Crystal, Space group, Case, Method, Remark, Result
tetragonal TiCoPdGa, I-4m2, "neutral Co on the Pd site (CoPd), calculated in a cell of 32 atoms", r²SCAN, "doubtful: the average over energy may be far from the value at the Fermi level itself, and can even change the other way", "near-Fermi-level density of states (DOS, window half-width ≈ 0.4 eV) 0.449 states/eV per atom"
B2 PdAl, -, "substitutional Ge impurity at the Pd site (GePd), site fraction 1/16", HSE06, -, "near-Fermi-level density of states (DOS, window half-width ≈ 0.4 eV) 0.244 states/eV per atom"
cubic ordered MnRu2Sb0.75As0.25, Pm-3m, -, PBEsol, -, volume per atom 14.3 Å³/atom
tetragonal VPd9Zn2, P4/mmm, "neutral missing Pd atom (Va_Pd) (site 3 of 4), supercell size: 48 atoms, reference: pure elements", r²SCAN+SOC, doubtful: it includes the strain energy of another functional's geometry, energy of formation 1.35 eV
tetragonal Y5AuSe4, I4/m, -, r²SCAN+SOC, -, "near-Fermi-level density of states (DOS, window half-width ≈ 0.4 eV) 0.429 states/eV per atom"
(10-10) rhombohedral polonium surface, -, thickness t = 5.5 Å, N12-SX, doubtful: it includes the strain energy of another functional's geometry, surface energy 0.25 J/m²
(110) tetragonal BeCN2 surface, I-42d, thickness t = 10.9 Å, HSE06, -, ionization potential (IP) 7.38 eV
monoclinic ordered Sn0.125Ge0.75Si0.125, Cm, "neutral missing Ge atom (VGe) (site 1 of 12), calculated in a cell of 32 atoms", PBEsol, -, "near-Fermi-level density of states (DOS, window half-width ≈ 0.4 eV) 0.207 states/eV per atom"
VAu, P21/m, "(100) surface, 8.2 Å film", LDA, -, "near-Fermi-level density of states (DOS, window half-width ≈ 0.2 eV) 0.759 states/eV per atom"
tetragonal Ir3PtGa4, P4/mmm, "substitutional Ge impurity at the Ga site (GeGa) (14-fold site), site fraction 1/16", N12, -, "near-Fermi-level density of states (DOS, window half-width ≈ 0.4 eV) 0.269 states/eV per atom"
orthorhombic LaGaSe2, Pmc21, -, MS0, -, calculated energy band gap 0.74 eV
MgSc5Zn4, P4/mmm, -, PBEsol, -, enthalpy of formation -0.31 eV/atom
BaGaBO3F2, P63/m, "Zn substituting for Ga, 1 in 6", HSE06, -, calculated maximum bandgap in the neighbourhood of the Fermi energy 6.241 eV; calculated ε(lowest unoccupied) − ε(highest occupied) 0.000 eV; total magnetic moment per cell 1 Bohr magnetons; highest spin moment of any atom 0.198 Bohr magnetons
monoclinic Ba3WO5Cl2, P21/m, "neutral missing W atom (VW), supercell size: 44 atoms, reference: pure elements", r²SCAN, -, energy of formation 14.07 eV
hexagonal Zr5Sn3Si, P63/mcm, "substitutional As impurity at the Sn site (AsSn), site fraction 1/12", r²SCAN, -, "near-Fermi-level density of states (DOS, window half-width ≈ 0.4 eV) 0.518 states/eV per atom"
orthorhombic ordered Mg0.25Zn0.25Hg0.5Se0.25Te0.75, Pmm2, -, PBEsol, -, volume per atom 30.9 Å³/atom